Computed values

Within r2SCAN meta-GGA, GaAlAsP in P3m1 is found to have a volume of 21.6 Å³ per atom.
Within r2SCAN meta-GGA, wurtzite InSb(10$\bar{1}$0) surface in P6$_{3}$mc (15.9 Å slab) is found to have an E$_{vac}$ − E$_{VBM}$ of 4.70 eV. In the lab, InSb (F-43m) shows an ionisation energy of 4.8 eV (photoemission threshold).